Computed values

## MnFe5Al4 (space group Pmm2)
r²SCAN results
maximum spin moment within an atomic sphere: 3.49 Bohr magnetons

## tetragonal Sc2MnPdC (space group P4/mmm)
r²SCAN results
maximum spin moment within an atomic sphere: 2.87 Bohr magnetons

## Cs3Ru2OCl10 (space group I4/mmm)
r2SCAN+rVV10 results
maximum spin moment within an atomic sphere: 0.97 Bohr magnetons

## orthorhombic iron arsenic sulfide (space group Pmn21)
r²SCAN results
maximum spin moment within an atomic sphere: 1.06 Bohr magnetons
avg. spin splitting (VBM − 1 eV to VBM): 0.079 eV
avg. spin splitting (CBM to CBM + 1 eV): 0.066 eV
maximum current spin polarization: 18 %
min E(other magnetic orders) − min E(altermagnetic orders): 3.3 meV per magnetic atom

## monoclinic KWF5 (space group C2/c)
r2SCAN+U results
maximum spin moment within an atomic sphere: 0.90 Bohr magnetons
avg. spin splitting (VBM − 1 eV to VBM): 0.002 eV
avg. spin splitting (CBM to CBM + 1 eV): 0.016 eV
min E(other magnetic orders) − min E(altermagnetic orders): 0.0 meV per magnetic atom

## RbPtUTe3 (space group Cmcm)
r2SCAN+rVV10 results
maximum spin moment within an atomic sphere: 2.09 Bohr magnetons
min E(other magnetic orders) − min E(altermagnetic orders): -23 meV per magnetic atom

## CeCoH5 (space group Cmcm)
r²SCAN results
maximum spin moment within an atomic sphere: 0.90 Bohr magnetons
min E(other magnetic orders) − min E(altermagnetic orders): -3.5 meV per magnetic atom

## triclinic CaCoO3 (space group P-1)
r2SCAN+U results
maximum spin moment within an atomic sphere: 0.95 Bohr magnetons

## orthorhombic La5AgZn2 (space group Ibam)
r²SCAN results
maximum spin moment within an atomic sphere: 0.06 Bohr magnetons
min E(other magnetic orders) − min E(altermagnetic orders): -7.2 meV per magnetic atom

## monoclinic PaTe2At2 (space group C2/m)
r2SCAN+rVV10 results
maximum spin moment within an atomic sphere: 0.96 Bohr magnetons

## tetragonal NbMn2Pt3 (space group P4/mmm)
r²SCAN results
maximum spin moment within an atomic sphere: 4.05 Bohr magnetons

## tetragonal BaSr4Mo5O15 (space group P4/mmm)
r2SCAN+U results
maximum spin moment within an atomic sphere: 1.27 Bohr magnetons

## orthorhombic NbMnB3 (space group Cmcm)
r²SCAN results
maximum spin moment within an atomic sphere: 2.31 Bohr magnetons

## monoclinic RbPdNpSe3 (space group P21/m)
r2SCAN+rVV10 results
maximum spin moment within an atomic sphere: 3.13 Bohr magnetons

## La2Co4AlGe3 (space group P-4m2)
r²SCAN results
maximum spin moment within an atomic sphere: 1.48 Bohr magnetons

## orthorhombic YCrB4 (space group Pbam)
r²SCAN results
maximum spin moment within an atomic sphere: 1.66 Bohr magnetons
min E(other magnetic orders) − min E(altermagnetic orders): -206 meV per magnetic atom

## monoclinic Na2CuPt2O6 (space group C2/m)
r2SCAN+U results
maximum spin moment within an atomic sphere: 0.70 Bohr magnetons

## monoclinic Sr2Fe2Si2C (space group C2/m)
r²SCAN results
maximum spin moment within an atomic sphere: 1.26 Bohr magnetons

## FeNbO4 (space group C2/m)
r2SCAN+U results
maximum spin moment within an atomic sphere: 3.93 Bohr magnetons

## tetragonal Ti4Fe4Si7 (space group I4/mmm)
r²SCAN results
maximum spin moment within an atomic sphere: 1.56 Bohr magnetons
min E(other magnetic orders) − min E(altermagnetic orders): -16 meV per magnetic atom

## tetragonal ScMn4Al8 (space group I4/mmm)
r²SCAN results
maximum spin moment within an atomic sphere: 2.60 Bohr magnetons
min E(other magnetic orders) − min E(altermagnetic orders): -79 meV per magnetic atom

## triclinic Cu5O4(PO4)2 (space group P-1)
r²SCAN results
maximum spin moment within an atomic sphere: 0.98 Bohr magnetons

## hexagonal ZrCo2Ga3 (space group P6/mmm)
r²SCAN results
maximum spin moment within an atomic sphere: 0.71 Bohr magnetons

## orthorhombic CaFeB4 (space group Pbam)
r²SCAN results
maximum spin moment within an atomic sphere: 1.29 Bohr magnetons
min E(other magnetic orders) − min E(altermagnetic orders): -24 meV per magnetic atom